First-principles data

O-deficient site (V_O) with added S close to the a-Al2O3/a-InGaZnO4 interface, 0.6 Å from interface 1 on the amorphous Al2O3 side by HISS (remark: one site in one model; a lower structure may be missing; includes a wider rearrangement of the stack; its depth differs with its charge; not checked against measurements) → passivation reaction energy (negative if exothermic) exchanging atoms with orthorhombic S8 (Fermi level at mid-gap of amorphous InGaZnO4) 1.04 eV, energy of the passivation reaction with H2S that releases H2 (negative = exothermic), EF at midgap of amorphous InGaZnO4 1.53 eV
Ti-doped polar orthorhombic ZrO2 (Pca2₁) with Ti on 6.25% of cation sites, uniform switching through the tetragonal structure, (111) film, ε_biax = 0%, one quasirandom Zr30Ti2O64 cell by GGA-PBEsol (remark: the same calculation in r2SCAN+rVV10 missed its lab check; real films switch at far lower fields) → intrinsic coercive field for forward switching, from the steepest slope of the energy path 9.2 MV/cm, intrinsic coercive field for backward switching, from the steepest slope of the energy path 9.5 MV/cm
α-Al2O3 in R-3c, aluminum vacancy next to a silicon substitutional on aluminum, charge 0, spin 1, about C1 symmetry, nucleus: Al with 6 O at 1.80 to 2.07 Å, 1.94 Å from the atom with the most spin, mean of 2 alike by DD-PBE0 on HSE06 geometries (remark: the isotropic part lacks core polarization) → isotropic component of the aluminum-27 hyperfine interaction -8.07 MHz, ²⁷Al anisotropic hyperfine constant b (A∥ = a + 2b) 0.71 MHz
interstitial H in amorphous InGaZnO4 of low density (4.75 g/cm³) by HISS (remark: a learned potential made the glass; not checked against measurements; in r2SCAN it would probably ionise first at some sites; a larger cell would probably lower r2SCAN's barrier at some sites) → standard deviation among sites of the lowest single-hop barrier for hydrogen hopping from a metal to a hydroxyl, charge state -1 0.50 eV
α-Ga2O3 in R-3c, Zn on Ga's site, charge -1, no free-carrier scattering, 1e20 defects/cm³, averaged over directions by r²SCAN + T-matrix and Boltzmann transport (remark: this method missed its lab check on dopants that give free carriers; the defect's scattering is probably a little low) → lattice thermal conductivity κL at room temperature including only the force-constant perturbation of the defect 15.8 W/(m·K)
SiH3(NMe2) adsorbed on α-cristobalite SiO2(101) with 4.9 Si-CH3 per nm², molecularly adsorbed at 0.61 per nm² by r²SCAN+rVV10 (remark: not checked against measurements) → adsorption energy E_ads (negative = exothermic) -0.34 eV
amorphous TiO2 surface with an OH density of 4.1 nm⁻², reaction O-H* + Ru(tmm)(CO)3 → O-Ru(CO)3(tmm·H)* (Ru(tmm)(CO)3 = tricarbonyl(trimethylenemethane)ruthenium) at a full inhibitor layer of bis(dimethylamino)dimethylsilane (bound by SiMe2(NMe2)2 + H* → SiC4H12N* + C2H7N; 2.0 per nm²), less one molecule per cell,, 1.46 nm² periodic slab, gas held at 10 Pa by transition-state theory on HSE06-D3(BJ)//r²SCAN+rVV10 (remark: not checked against measurements; one patch of a glass that a learned potential made; the product can fall back, so it assumes a further step that takes 1 s; with estimated vibrations) → lg(r_net / s⁻¹) per site, competing pathways excluded, T = 150 °C -6.3, lg(r_net / s⁻¹) per site, competing pathways excluded, T = 250 °C -7.5, lg(r_net / s⁻¹) per site, competing pathways excluded, T = 350 °C -8.5
wet-etch step in which aqueous HF2⁻ cleaves Ge(OH)3-Cl at the Ge-Cl bond, microsolvated by 3 extra waters, 1 mol/L etchant, associative route by LC-ωPBE-D3(BJ)/SMD//B3LYP-D4 (remark: this method missed its lab check; the change with temperature is unreliable) → log10(k_Eyring/s⁻¹) per bond at 80 °C with 1 mol/L etchant 7.3
monoclinic HfO2 in P21/c, interstitial H next to interstitial H, net spin 0 μB at charge +2 and 1 μB at charge +1 by HSE06 hybrid DFT (remark: one charge is never the lowest (negative U); the pair isn't bound at some charges; from an extrapolated curve; such values missed their lab check) → Franck–Condon energy EFC in final charge state +1, from the ground-state geometry of initial charge state +2 0.68 eV, Huang–Rhys factor in charge state +1, starting from the geometry of charge state +2 17
gas-phase dissociative ionization e⁻ + Ir(EtCp)(CO)2 → Ir(EtCp)(CO)⁺ + CO + 2 e⁻ by B2GP-PLYP-D3(BJ)//ωB97X-D3(BJ) (remark: not checked against measurements) → thermochemical threshold Eth(0 K) 9.87 eV
clean (010) face of orthorhombic NiSi (Pnma, shortest axis b), surface Si atom (bonded to 4 Ni and Si, and to Cl of the adsorbate; level with the adsorbate-free surface's top heavy atom; one of 3 alike) beside reacted GeCl4 (split into Cl3Ge (on Ni and Si) and Cl (on Si)), adsorbate coverage of 0.89 per nm² by r²SCAN on r²SCAN+rVV10 geometries (remark: the thin slab distorts; the surface is metastable, as it has a lower form; other products may be lower) → Q_Bader of Si (ground state) 0.75 e, Bader charge on Si in the core-hole state, including the charge of the hole -0.02 e, range (max − min) of Si 2p3/2 shifts over like atoms in the initial-state approximation 0.07 eV
an isolated pair of neutral F and Fe atoms, lowest electronic state found, relative to the separate atoms by scalar-relativistic MP2 (remark: not checked against measurements) → interaction potential at an internuclear distance of 0.9 Å 47.20 eV, interaction potential at an internuclear distance of 1 Å 27.40 eV, interaction potential at an internuclear distance of 1.1 Å 14.86 eV, interaction potential at an internuclear distance of 1.2 Å 6.573 eV, interaction potential at an internuclear distance of 1.3 Å 1.624 eV, interaction potential at an internuclear distance of 1.4 Å -1.456 eV
bare (110) face of molybdenum, reaction [C5H14NSi]* + Hf(NMe2)4 → NMe2* + [C5H14NSi]Hf(NMe2)3* (Hf(NMe2)4 = tetrakis(dimethylamido)hafnium) at a full inhibitor layer of (dimethylamino)trimethylsilane (bound by SiMe3(NMe2) → SiC5H14N* + ½ H2; 2.0 per nm²), lateral cell area: 1.54 nm² by r²SCAN+rVV10 → atoms-in-molecules (AIM) charge of the reacting Mo atom at the transition state 0.26 e, atoms-in-molecules (AIM) charge of the reacting Hf atom at the transition state 2.39 e
CuAl2 in I4/mcm, oxygen atoms inserted at random interstitial positions, concentration of 2.9 per 100 host sites by r²SCAN on PBEsol geometries → approximate Cu share of the projected DOS at the Fermi level 54 %, approximate Al share of the projected DOS at the Fermi level 44 %, approximate O share of the projected DOS at the Fermi level 2 %
AlF3 in amorphous form, reaction Al* + F* + HCOOH(g) → Al(HCOO)* + HF(g) at a top Al atom (originally bonded to 5 F), lateral cell area of 1.39 nm² by r²SCAN+rVV10 (remark: not checked against measurements; one site of one small amorphous model) → ΔE_uptake of the ligand -0.40 eV
CH2CHCHC_ads on rhodium (211) by rev-vdW-DF2 → q_ads (Bader) -0.40 e, ΔΦ_ads at an area of 1.07 nm² per adsorbate -0.44 eV, highest adsorbate normal-mode frequency (harmonic approximation) 3029 cm⁻¹